(0001)-oriented AlN with NH₂ (θ = 0.75) and NH₃ (θ = 0.25) on separate top Al atoms, after Br-for-NH₂ substitution at an areal density of 1.0 × 10¹⁴ cm⁻², reaction NH2(surface) + 1/2 Br2(g) → Br(surface) + 1/2 N2(g) + H2(g), surface unit cell of 1.00 nm² by HSE06//r2SCAN+rVV10 (remark: not checked against measurements; the polar slab has an unscreened field) => mean ΔE_rxn from zero up to this coverage -0.34 eV
H₃O⁺-promoted acid hydrolysis of the B–O bond of the B(OH)₂–OSi(OH)₃ cluster in water (model of borosilicate glass), no further explicit waters, etchant at 1 mol/L, associative path by B3LYP-D4/C-PCM (remark: this method missed its lab check; with so few waters the separated reactants lie too high, so the etchant seems too reactive) => Gibbs free energy rise ΔG (25 °C, between the two barrier-defining points of ωB97M-V) 94.1 kJ/mol
amorphous In-Ga-Zn oxide (In:Ga:Zn = 1:1:4), O atom (neighbours Ga at 1.79 Å (which has 4 O), Zn at 1.93 Å (4 O), Zn at 1.94 Å (4 O); 3.59 Å from the defect) at an O vacancy (charge +2; the missing O was bonded to 1 In, 1 Ga and 2 Zn; nearest metals Ga at 2.0 Å, Zn at 2.1 Å, Zn at 2.6 Å, In at 2.7 Å and Zn at 3.2 Å) by r2SCAN meta-GGA (remark: not checked against measurements; a learned potential made the glass; includes a lasting rearrangement of the glass; without the cell's charged background, about 0.2 eV higher per unit of positive charge; with the core hole its sign may differ) => initial-state O 1s core-level binding energy shift relative to the O average in the defect-free film -0.19 eV, initial-state O 1s core-level binding energy shift relative to the same atom in the defect-free structure -1.16 eV
YGa₆ (P4/nbm, no. 125), r2SCAN-optimized geometry by HSE06 + Boltzmann transport with a constant mean free path (remark: not checked against measurements) => orbital MR (B ⊥ I, Bλ = 100 T nm, three-axis average) 3.7 %, orbital MR (B ⊥ I, Bλ = 1000 T nm, three-axis average) 100 %, orbital Δρ/ρ (B ∥ I, three-axis average, Bℓ = 100 T nm) 0.55 %, orbital Δρ/ρ (B ∥ I, three-axis average, Bℓ = 1000 T nm) 6.1 %
bare monoclinic HfO2(001), surface Hf atom (bonded to 6 O, and to Cl of the adsorbate; 1.1 Å below the adsorbate-free surface's top heavy atom) beside reacted TiCl4 (split into Cl3Ti (on Hf and O) and Cl (on Hf)), coverage 0.95 per nm² by PBEsol ΔSCF on r2SCAN+rVV10 geometries (remark: its lab check passed, but had no case like this; the surface is metastable, as it has a lower form; other products may be lower; less sure for a transition metal in a compound) => Hf 4f7/2 core-level shift with respect to the substrate line -0.13 eV
CNH₂* on Mo(110) by rev-vdW-DF2 => closest C(ads)–Mo(surf) contact 2.04 Å, closest N(ads)–Mo(surf) contact 2.30 Å, C–N bond length in the adsorbate 1.41 Å, N–H bond length in the adsorbate 1.02 Å
ZrO₂ in the tetragonal P42/nmc phase with 6.25% indium and 6.25% niobium substitution on the cation sublattice, zero pressure, one Zr₂₈In₂Nb₂O₆₄ SQS by HSE06 on r2SCAN+rVV10 geometries (remark: not checked against measurements) => highest occupied state relative to that of the ferroelectric Pca2_1 phase (anion alignment) -0.16 eV, CBO with respect to the polar Pca21 phase, aligned at the anions -0.02 eV
amorphous InGaZnO4 of low density (5.24 g/cm³), Zn atom (bonded to 4 O; 2.56 Å from the defect) at interstitial H (charge -1; as a hydroxyl; nearest metals Zn at 2.4 Å, Zn at 2.5 Å, Zn at 2.6 Å, In at 3.1 Å and Ga at 3.3 Å) by HSE06 on r2SCAN geometries (remark: such values missed their lab check; a learned potential made the glass; metals trap two of the electrons, and in HSE06 such forms are almost never as stable as charge +1; includes a lasting rearrangement of the glass) => nuclear quadrupole coupling constant C_Q of ⁶⁷Zn -33.6 MHz
the gas-phase dissociative electron attachment e⁻ + CuH2 → CuH⁻ + H by B2GP-PLYP-D3(BJ)//ωB97X-D3(BJ) (remark: not checked against measurements; the double hybrid and the other functionals disagree) => thermodynamic threshold (T = 0 K) 0.23 eV
the aqueous oxidation of the Si-Ge bond of Si(SiH3)2(OH)-GeH3 (a cluster model of SiGe) by HO2⁻, 3 further explicit waters, etchant at 1 mol/L, multistep oxidation by r2SCAN-D4/SMD//B3LYP-D4 (remark: this method missed its lab check) => complexation free energy at 25 °C (reactant complex minus separated reactants) 18.3 kJ/mol, ΔG(INT) vs. separated reactants (adduct, 25 °C) -8.1 kJ/mol, Gibbs free energy change from the free reactants to the second transition state (Ge–O bond forms as the Si–Ge and O–O bonds break and hydrogen is transferred) at 25 °C -16.2 kJ/mol, Gibbs free energy of the product complex relative to the separated reactants at 25 °C -439.6 kJ/mol
an isolated pair of neutral Ge and Pd atoms, lowest electronic state found, spin-unrestricted by scalar-relativistic r2SCAN => N↑ − N↓ at 1.3 Å separation 2, N↑ − N↓ at 1.4 Å separation 0.00, N↑ − N↓ at 1.5 Å separation 0.00, N↑ − N↓ at 1.6 Å separation 0.00, N↑ − N↓ at 1.8 Å separation 0.00, N↑ − N↓ at 2 Å separation 0.00
amorphous In-Ga-Zn-O (In:Ga:Zn = 2:2:1), O atom (neighbours Ga at 1.97 Å (which has 5 O), In at 2.17 Å (5 O), In at 2.32 Å (5 O), In at 2.33 Å (5 O)), sample 6, generated by quenching, no defect introduced by r2SCAN meta-GGA (remark: not checked against measurements; a learned potential made the glass) => initial-state O 1s core-level binding energy shift relative to the O average in the defect-free film 0.25 eV
amorphous SiO2 with 4.1 Si-CH3 per nm², recoil ejection of CH3 from the surface, kick along the outward normal to the group CH3 as a whole, which has 1 C-Si bond to the surface and whose C lies 0.82 Å below the highest atom, 1.45 nm² cell at 0 K by r2SCAN molecular dynamics (remark: not checked against measurements; a learned potential made the glass; the threshold for a recoil of one of its atoms alone could be quite different) => energy threshold for recoil-induced ejection (E_thr) 4.83 eV, Eth(recoil)/E_removal(frozen atoms) 1.09
gaseous ZnCl(hmds)⁺, doublet, cation of: (bis(trimethylsilyl)amido)chlorozinc by ωB97X-D3(BJ) => Zn–Cl distance 2.059 Å, Zn–N distance 1.886 Å, θ_Cl-Zn-N 180 °
B1 magnesia, carbon at the oxygen position (C_O), charge +2, spin 1, about C2v symmetry, nucleus: Mg with 6 O at 2.02 to 2.38 Å, 3.18 Å from the atom with the most spin, mean of 2 alike by PBEsol on HSE06 geometries (remark: this charge is never the stable one) => ²⁵Mg NQCC 6.58 MHz, integrated spin magnetization in the atom's Voronoi volume 0.009 electrons
hydroxylated α-Al₂O₃(0001) surface with 15.3 bridging OH groups per nm², C atom (in C2H6AlO; bonded to 3 H and C) of the adsorbed product of the step O-AlEt2* + H2O → O-AlEt(OH)* + C2H6 (earlier: AlEt3 monomer binds at O-H and loses Et as C2H6), adsorbed at an areal density of 0.73/nm² by r2SCAN+rVV10 (remark: the product may have lower forms) => bonded C–H distance 1.09 Å, length of the C–C bond 1.54 Å, perpendicular height above the outermost heavy atom of the adsorbate-free substrate 3.2 Å